[ωB97M-V/C-PCM//B3LYP-D4] aqueous cleavage of the Si-Si bond of SiF-Si across the dimer of a nine-atom cage cut from Si(100) and capped with H (a cluster model of silicon) by water, in neat water with 3 additional explicit waters, associative route (remark: this method missed its lab check): Gibbs energy barrier at 25 °C (largest rise from the reactants or any minimum reached first) = 87.4 kJ/mol, log10 of the Eyring rate per bond in s⁻¹ (25 °C, in pure water) = -2.5
[r2SCAN-D4/SMD//B3LYP-D4] oxidation of GeH₃-H at the Ge-H bond by aqueous H₂O₂ in the presence of HF, concerted oxidation pathway, 3 extra explicit waters, 1 mol L⁻¹ pre-associated etchant (remark: this method missed its lab check; B3LYP-D4 and ωB97M-V disagree, so the saddle may be misplaced; ωB97M-V's barriers for Ge and SiGe are far above those from measured etch rates): Gibbs energy barrier at 25 °C (largest rise from the reactants or any minimum reached first) = 85.7 kJ/mol, log10 of the Eyring rate per bond in s⁻¹ (25 °C, 1 mol/L of preassociated etchant) = -2.2
[PBE0-D3(BJ)/SMD//B3LYP-D4] hydrolysis of the Si–O bond of Si(OH)₃-OH in aqueous solution, 4 additional explicit water molecules, pure water, associative pathway, not the lowest one found (remark: this method missed its lab check): Gibbs energy barrier at 25 °C (largest rise from the reactants or any minimum reached first) = 82.4 kJ/mol
[ωB97M-V/C-PCM//B3LYP-D4] Si–O bond cleavage in Si(OH)₃-OSi(OH)₃ (a cluster model of SiO₂) by H₃PO₄ in aqueous solution, 2 additional explicit H₂O, etchant at 1 mol L⁻¹, associative reaction path (remark: this method missed its lab check): Gibbs energy barrier at 25 °C (largest rise from the reactants or any minimum reached first) = 67.5 kJ/mol, log10 of the Eyring rate per bond in s⁻¹ (25 °C, 1 mol/L of etchant) = 1.0
[PBE0-D3(BJ)/SMD//B3LYP-D4] breaking of the Si-N bond by HF₂⁻(aq) in SiN_x modeled as the cluster Si(NH₂)₃-NH₂, cluster-continuum, 1 added explicit waters, etchant at 1 M, addition–elimination via an adduct (remark: this method missed its lab check; with so few waters the barrier may be far off; ωB97M-V's Si-N barriers are far below those from measured etch rates): Gibbs energy barrier at 25 °C (largest rise from the reactants or any minimum reached first) = 61.2 kJ/mol, log10 of the Eyring rate per bond in s⁻¹ (25 °C, 1 mol/L of etchant) = 2.1
[PBE0-D3(BJ)/SMD//B3LYP-D4] Si-Si bond oxidation by HOCl in water (silicon cluster model Si(SiH₃)(OH)₂-SiH₃), microsolvated by 3 additional waters, 1 mol/L etchant, concerted oxidation (remark: this method missed its lab check; only the oxidant's O transfer was searched, and its Cl transfer may be much faster): Gibbs energy barrier at 25 °C (largest rise from the reactants or any minimum reached first) = 67.3 kJ/mol, log10 of the Eyring rate per bond in s⁻¹ (25 °C, 1 mol/L of etchant) = 1.0
[PBE0-D3(BJ)/SMD//B3LYP-D4] Si–Si bond rupture in aqueous medium with F⁻ as the etching species (silicon represented by the cluster SiF₃–SiH₂SiH₃), 3 additional explicit H₂O, etchant at 1 mol L⁻¹, associative reaction path (remark: this method missed its lab check): Gibbs energy barrier at 25 °C (largest rise from the reactants or any minimum reached first) = 71.2 kJ/mol, log10 of the Eyring rate per bond in s⁻¹ (25 °C, 1 mol/L of etchant) = 0.3
[ωB97M-V/C-PCM//B3LYP-D4] B–N bond cleavage in B(NH₂)₂–NHB(NH₂)₂ (cluster model of BN) by aqueous F⁻, 3 additional explicit H₂O, etchant at 1 mol L⁻¹, associative reaction path (remark: this method missed its lab check): Gibbs energy barrier at 25 °C (largest rise from the reactants or any minimum reached first) = 129.2 kJ/mol, log10 of the Eyring rate per bond in s⁻¹ (25 °C, 1 mol/L of etchant) = -9.8
[LC-ωPBE-D3(BJ)/SMD//B3LYP-D4] aqueous oxidation of the Ge-Ge bond of Ge(OGeH3)3-GeH3 (a cluster model of germanium under its native oxide) by peracetic acid, reactants plus 3 explicit H2O, etchant conc. 1 M, multistep oxidative route (remark: this method missed its lab check; B3LYP-D4 and ωB97M-V disagree, so the saddle may be misplaced; ωB97M-V's barriers for Ge and SiGe are far above those from measured etch rates): Gibbs energy barrier at 25 °C (largest rise from the reactants or any minimum reached first) = 127.4 kJ/mol, log10 of the Eyring rate per bond in s⁻¹ (25 °C, 1 mol/L of etchant) = -9.5
[ωB97M-V/C-PCM//B3LYP-D4] Y-O bond breaking by acid hydrolysis (H₃O⁺, aqueous) in the Y(OH)F(H₂O)-OY(OH)₂(H₂O) cluster model of Y₂O₃, with 3 extra water molecules treated explicitly, 1 mol L⁻¹ etchant, via hydrolysis (remark: this method missed its lab check; the metal has fewer neighbors than in many solids, so may react far more easily than its film; the metal may hold too few waters; ωB97M-V's barriers on metals are below measured ones; forms with a further bridge, which can be much lower, were left out): Gibbs energy barrier at 25 °C (largest rise from the reactants or any minimum reached first) = 65.4 kJ/mol, log10 of the Eyring rate per bond in s⁻¹ (25 °C, 1 mol/L of etchant) = 1.3
[ωB97M-V/SMD//B3LYP-D4] Mo-O bond breaking by F⁻(aq) in MoO₃ modeled as a MoO₂(OH)-OMoO₂OH cluster, 1 extra explicit water, etchant concentration 1 mol dm⁻³, route on which the metal binds the new group first (remark: this method missed its lab check; the metal has fewer neighbors than in many solids, so may react far more easily than its film; the metal may hold too few waters; with so few waters the barrier may be far off; ωB97M-V's barriers on metals are below measured ones; forms with a further bridge, which can be much lower, were left out): Gibbs energy barrier at 25 °C (largest rise from the reactants or any minimum reached first) = 40.0 kJ/mol, log10 of the Eyring rate per bond in s⁻¹ (25 °C, 1 mol/L of etchant) = 5.8
[ωB97M-V/C-PCM//B3LYP-D4] the aqueous cleavage of the Si-O bond of Si(OSiH3)F2-OSiH3 (a cluster model of SiO2) by water, 4 further explicit waters, in pure water, associative path (remark: this method missed its lab check): Gibbs energy barrier at 25 °C (largest rise from the reactants or any minimum reached first) = 55.1 kJ/mol, log10 of the Eyring rate per bond in s⁻¹ (25 °C, in pure water) = 3.1
[PBE0-D3(BJ)/SMD//B3LYP-D4] the aqueous oxidation of the Si-H bond of SiH2(SiH3)-H (a cluster model of silicon) by H2O2 with HF, 3 further explicit waters, etchant at 1 mol/L, its parts already together, multistep oxidation (remark: this method missed its lab check): Gibbs energy barrier at 25 °C (largest rise from the reactants or any minimum reached first) = 129.9 kJ/mol, log10 of the Eyring rate per bond in s⁻¹ (25 °C, 1 mol/L of preassociated etchant) = -10.0
[LC-ωPBE-D3(BJ)/SMD//B3LYP-D4] SiF₃-N(SiH₃)₂ + H2O reaction in aqueous solution (Si–N cleavage, silicon nitride cluster model), 6 additional explicit water molecules, pure water, associative pathway, not the lowest one found (remark: this method missed its lab check; ωB97M-V's Si-N barriers are far below those from measured etch rates): Gibbs energy barrier at 25 °C (largest rise from the reactants or any minimum reached first) = 40.7 kJ/mol
[PBE0-D3(BJ)/SMD//B3LYP-D4] the aqueous cleavage of the Si-Si bond of SiHF2-SiH3 (a cluster model of silicon) by F⁻ with NH4⁺, 3 further explicit waters, etchant at 1 mol/L, its parts already together, associative path (remark: this method missed its lab check): Gibbs energy barrier at 25 °C (largest rise from the reactants or any minimum reached first, even off the path) = 78.0 kJ/mol, log10 of the Eyring rate per bond in s⁻¹ (25 °C, 1 mol/L of preassociated etchant) = -0.9
[DLPNO-CCSD(T)/CBS//B3LYP-D4 plus ωB97M-V/SMD solvation] splitting of the Si–Cl bond in Si(SiH₃)₃–Cl (a cluster mimicking Si after halogen-based etching) on reaction with HF under aqueous conditions, 2 additional explicit H₂O, etchant at 1 mol L⁻¹, associative reaction path (remark: this method missed its lab check): Gibbs energy barrier at 25 °C (largest rise from the reactants or any minimum reached first) = 76.0 kJ/mol, log10 of the Eyring rate per bond in s⁻¹ (25 °C, 1 mol/L of etchant) = -0.5